Simulation summary

We ran r2SCAN on AgAl (P4/mmm) and found that its theoretical band-gap energy is 0.0 eV.